DFT results

Calculations on wurtzite-type GaN with scandium substituted on 4.17% of the cation sites (stress-free, one Ga$_{46}$Sc$_{2}$N$_{48}$ SQS, homogeneous ferroelectric reversal along the path through the layered-hexagonal nonpolar reference) with HSE06 on r2SCAN+rVV10 geometries yield a calculated band gap (at the transition state) of 2.8 eV.
With DFT-HSE06, we obtain for near-interfacial oxygen vacancy in the SiO$_{2}$/Si(110) system (d = 0.2 Å from interface 1 into a-SiO$_{2}$, local coordination 2 × Si) (remark: one site in one model; one charge is only metastable; not converged with the cell's size; this method missed its lab check; includes rebonding) a mass-weighted displacement ΔQ between the charge states (+2/0) of 14.1 amu^½ Å.
Calculations on CH3O adsorbed on Rh(111) with rev-vdW-DF2 yield a net Bader charge on the adsorbate of -0.40 e, a work function change on adsorption (one adsorbate per 1.01 nm²) of -0.61 eV and a highest harmonic wavenumber of the adsorbate of 3013 cm-1.
Calculations on anatase-phase TiO$_{2}$ in which 1 In and 1 V replace Ti atoms in a cell of 8 formula units (lowest arrangement found, stress-free, space group Cmm2, the ideal anatase cell's axes a ≤ b) with DFT-PBEsol (remark: the same calculation in PBEsol on the r2SCAN+rVV10 structure missed its lab check) yield an optical permittivity along a of 6.71, an optical permittivity along b of 6.36 and an optical permittivity along c of 5.76.
Calculations on an O atom (neighbours Ga at 1.89 Å (which has 3 O), Zn at 2.03 Å (4 O), Ga at 2.10 Å (5 O), In at 2.28 Å (6 O); 2.68 Å from the defect) at an O vacancy (charge +1; the missing O was bonded to 1 In, 1 Ga and 2 Zn; nearest metals Ga at 1.7 Å, In at 2.4 Å, Zn at 2.4 Å, Zn at 2.9 Å and Zn at 3.4 Å) in amorphous InGaZnO4 (cooled at 270 K/ps) with LAK on r2SCAN geometries (remark: a learned potential made the glass; the structure isn't a minimum in HSE06; this form is never the stable one in HSE06) yield a net s spin on the atom (in its PAW sphere) of 0.005 electrons and a net p spin on the atom (in its PAW sphere) of 0.051 electrons.
Calculations on thermal ALD of Al3Ti on Al-terminated Al3Ti(110) from Ti(N(CH3)2)3Cp, then Al(CH3)3, then H2 (doses: 10 Pa for 2 s then 100 Pa for 10 s then 100 Pa for 10 s, with 5 s purges) with a mean-field microkinetic model on optB88-vdW//rev-vdW-DF2 (worse than guessing on published processes) (remark: this model missed its lab check; the model has no sink for the precursor's carbon, so any that stays limits growth; saturation is unsure, as dense layers rebuild the surface; no growth of Al3Ti, with solid AlN favoured; that may be false, as this functional puts deposition too far uphill; not yet steady) yield a net Al growth per cycle (300 °C) of 0.0053 atoms/nm² and a net Ti growth per cycle (300 °C) of 0.00 atoms/nm².
With HSE06 on r2SCAN geometries, we obtain for a Ga atom (bonded to 4 O; 3.15 Å from the defect) at an O vacancy holding two H (charge 0; as two H on metals; the missing O was bonded to 2 Ga and 1 Zn; nearest metals Ga at 1.9 Å, Ga at 2.0 Å, Zn at 2.2 Å, Ga at 3.1 Å and Ga at 3.2 Å) in amorphous InGaZnO_x (In/Ga/Zn molar ratio 1/3/2) (remark: such values missed their lab check; a learned potential made the glass) a quadrupole coupling C_Q of ⁷¹Ga of -9.6 MHz.
With TASK on r2SCAN geometries, we obtain for Sb-doped Ge (Fd-3m, 2.0×10²⁰ cm⁻³, 0.463 at.% substitutional Sb) (non-SOC calculation, ordered array of neutral impurities, host at its undoped r2SCAN lattice constants, conduction band edge defined at L) (remark: not checked against measurements) a Fermi level above the conduction band edge (undoped host with as many electrons in rigid bands) of 0.199 eV and a density of states at the Fermi level (undoped host with as many electrons in rigid bands) of 1.6e+21 per eV per cm³.
With DFT (LDA), we obtain for polar orthorhombic (Pca21) HfO2 with Ce on 12.5% of the cation sites, with the dopants filling adjacent cation planes in turn, normal to the polar phase's b axis (stress-free, Hf28Ce4O64 cell, single domain, axis 1 the long one and 3 along the polarization as counted from fluorite) (remark: not checked against measurements) an elastic constant C44 of 87 GPa, an elastic constant C55 of 91 GPa and an elastic constant C66 of 124 GPa.
With r2SCAN-D4/SMD//B3LYP-D4, we obtain for the aqueous oxidation of the Ge-H bond of GeH(GeH3)2-H (a cluster model of germanium) by HO2⁻ (no further explicit waters, etchant at 1 mol/L, one-step oxidation) (remark: this method missed its lab check; B3LYP-D4 and ωB97M-V disagree, so the saddle may be misplaced; with so few waters the separated reactants lie too high, so the etchant seems too reactive; ωB97M-V's barriers for Ge and SiGe are far above those from measured etch rates) a Gibbs energy barrier at 25 °C (largest rise from the reactants or any minimum reached first) of 52.4 kJ/mol and a log10 of the Eyring rate per bond in s⁻¹ (25 °C, 1 mol/L of etchant) of 3.6.
Calculations on a cobalt substitutional on aluminum (CoAl) in alpha-Al$_{2}$O$_{3}$ (space group R-3c) (ground-state structure at each charge state q) with DFT-r2SCAN (remark: not checked against measurements) yield a transition level above valence band (0/-1) of 3.07 eV, a pressure coefficient of the transition level's height above the valence band (0/-1) of 34 meV/GPa and a pressure coefficient of the transition level's depth below the conduction band (0/-1) of 16 meV/GPa.
With rev-vdW-DF2//r2SCAN+rVV10, we obtain for a neutral Ge atom on Si's site in H-covered Si(001)-2×1 (2.36 nm² cell) (remark: r2SCAN+rVV10 missed its lab check) a segregation energy from the ninth atomic layer to the sixth atomic layer (negative if favourable) of 0.00 eV.
Calculations on the polar Pca2₁ phase of Hf$_{0.5}$Zr$_{0.5}$O$_{2}$ with 3.12 cat.% Ca and compensating vacancies on 1.56% of O sites (film orientation (111), biaxial strain 0%, alloy model: one Zr$_{16}$Hf$_{15}$CaO$_{63}$ SQS, domain state: single, tensor axes: 1 = long axis, 3 = P direction from the fluorite reference) with DFT (LDA) (remark: not checked against measurements) yield a piezoelectric constant e33 of -1.48 C/m², a piezoelectric constant e31 of -0.87 C/m², a piezoelectric constant e32 of -1.49 C/m², a piezoelectric constant e15 of -0.11 C/m² and a piezoelectric constant e24 of 0.72 C/m².
With r2SCAN+rVV10, we obtain for antipolar orthorhombic (Pbca) Hf0.5Zr0.5O2 with Gd on 6.25% of the cation sites and compensating vacancies on 1.56% of the O sites (clamped to the polar phase's (111) plane at -3% biaxial strain, in its own lowest orientation, one quasi-random Hf15Zr15Gd2O63 cell) an effective coordination number of Gd of 6.4, a mean bond length of Gd of 2.261 Å, an effective coordination number of Hf of 6.7, a mean bond length of Hf of 2.111 Å, an effective coordination number of Zr of 6.7 and a mean bond length of Zr of 2.123 Å.
Calculations on diffusion of the Co vacancy along the coincidence interface of Si-terminated CoSi2(111) with N-terminated wurtzite AlN(000-1) (9:13 coincidence cell, rotation angle 13.9°, AlN strained by 0.7% and 0.7%) with DFT-PBEsol (remark: the same calculation in r2SCAN missed its lab check; an idealized interface) yield a migration barrier (along [-101]) of 2.31 eV, a migration barrier (along [1-21]) of 2.59 eV, a migration barrier in the easiest direction minus the bulk's of -0.25 eV and a migration barrier in the easiest direction minus the bulk's, plus the segregation energy of -1.33 eV.
Calculations on the gas-phase dissociative electron attachment e⁻ + PtBr2(CO) → PtBr(CO)⁻ + Br with ωB97M-V//ωB97X-D3(BJ) (remark: not checked against measurements) yield a thermochemical threshold energy at 0 K of -1.43 eV.
Calculations on SiCl$_{2}$N(CH$_{3}$)$_{2}$* on the Ni-terminated δ-Ni$_{2}$Si(100) surface (axes b < a < c) with r2SCAN+rVV10//rev-vdW-DF2 (remark: the same calculation in rev-vdW-DF2 missed its lab check) yield a formation energy (against CH4(g), NH3(g), SiH4(g), HCl(g) and H2(g)) of -2.32 eV.
Calculations on CH$_{2}$CCHCCH$_{2}$(a) → CH$_{2}$CCHCCH(a) + H(a) on NiAl(110)-Al/Ni with rev-vdW-DF2 (remark: not checked against measurements) yield a reaction energy (each species adsorbed separately) of 0.30 eV.
Calculations on a Σ17(530) symmetric grain boundary with a [001] tilt axis in FCC Au with DFT-r2SCAN yield a shortest Au-Au distance of 2.65 Å.
With RPBE on r2SCAN+rVV10 geometries, we obtain for a shorted capacitor of polar (Pca21) Hf0.5Zr0.5O2 (111) between Ru(0001) electrodes (6 cation planes thick, ordered alloy, hcp Ru strained to fit the film, abrupt single-domain model, polarization counted from cubic fluorite, with La in place of all the outermost cations and 1/2 O removed for each outermost cation at its top interface, polarized toward the top interface) (remark: the same calculation in HSE06 missed its lab check) an electron barrier (interface that the polarization points away from) of 1.56 eV, an electron barrier (interface that the polarization points toward) of 2.01 eV, a hole barrier (interface that the polarization points away from) of 2.50 eV and a hole barrier (interface that the polarization points toward) of 2.05 eV.
With DFT-PBEsol, we obtain for an ordered alloy with silicon at a site fraction x = 1/8 on the aluminum sublattice of Al1 N1 (space group P6$_{3}$mc) (wurtzite-type, uncharged Al$_{7}$SiN$_{8}$ cell in space group P3m1, under pure shear stress along [-12-10] on (10-10), remaining stresses relaxed) a true shear stress (at 1.4% shear strain) of 1.50 GPa, a true shear stress (at 3.5% shear strain) of 3.69 GPa, a true shear stress (at 7% shear strain) of 6.91 GPa, a true shear stress (at 10.5% shear strain) of 9.55 GPa, a true shear stress (at 14% shear strain) of 11.9 GPa and a true shear stress (at 17.5% shear strain) of 13.9 GPa.
Calculations on the reaction IrCl(CO)3(g) + 1/6 (CH3)2NNH2(g) → Ir(s) + 1/3 HCN(g) + 3 CO(g) + HCl(g) with rev-vdW-DF2 (remark: this method missed its lab check, putting depositions too far uphill) yield an electronic reaction energy of 2.44 eV, a reaction free energy with each gas at 1 bar (200 °C) of 0.09 eV, a reaction free energy with each gas at 1 bar (300 °C) of -0.34 eV and a reaction free energy with each gas at 1 bar (400 °C) of -0.77 eV.
Calculations on tricarbonyl(1,3-cyclohexadiene)ruthenium adsorbed on β-Si3N4(0001) with 6.0 OH and 6.0 NH per nm² (1.50 nm² cell) with transition-state theory on r2SCAN+rVV10 (remark: not checked against measurements; the slab has a lower form) yield a Arrhenius activation energy of molecular desorption (250 °C) of 0.58 eV, a log10 of the prefactor of molecular desorption in s⁻¹ (250 °C) of 18.0, a log10 of the rate constant of molecular desorption in s⁻¹ (150 °C) of 11.1 and a log10 of the rate constant of molecular desorption in s⁻¹ (250 °C) of 12.4.
With r2SCAN+rVV10//rev-vdW-DF2, we obtain for the loss of one O atom from adsorbed CH$_{3}$C(CH$_{3}$)(O)N to the Cu(111) surface, leaving CH$_{3}$C(CH$_{3}$)N* and O* (remark: the same calculation in rev-vdW-DF2 missed its lab check) an activation barrier from the adsorbed reactant of 0.18 eV.